Simulation summary

DFT-r2SCAN gives silicon replacing aluminum next to a nitrogen vacancy in 2H-AlN (charge +1, Cs symmetry) a ⟨d(Si–N)⟩ over 3 N neighbors of the defect Si of 1.798 Å and a total spin magnetic moment of 1 μB.